First-principles data

| compound | space group | case | experiment | theory | static relative permittivity |
|---|---|---|---|---|---|
| 4H-SiC | - | +3% uniaxial strain along [0001] | unstrained SiC (4H, P63mc): static permittivity = 9.7 (300 K) | PBE | 10.7 |
| alpha-HfNBr | - | at 8 GPa | - | PBE+D3(BJ) | 15.0 |
| w-AlN | - | - | static permittivity = 8.9 (hexagonal, at 1 MHz) | PBEsol | 8.5 |
| ordered Mg<sub>0.5</sub>Zn<sub>0.5</sub>O | R3m | -2% biaxial strain in the (10-10) plane | - | PBE | 7.6 |